Computed values

Q: What does LDA give for AlZnFe$_2$ (space group P4/mmm, tetragonal)?
A: The magnetic moment per atom is 1.00 μB/atom.

Q: What does PBEsol give for WMoRb$_2$Br$_{12}$ (space group R$\bar{3}$m, rhombohedral)?
A: The magnetic moment per atom is 0.12 μB/atom.

Task: estimate the MGGAC result for an atomically thin sheet of RuI$_3$ (space group P$\bar{3}$1m, trigonal) (layer count 1).
Answer: magnetic moment per atom 0.25 μB/atom

Task: estimate the PBEsol result for Sc3Hf3MnTeSe (space group P-6).
Answer: magnetic moment per atom 0.07 μB/atom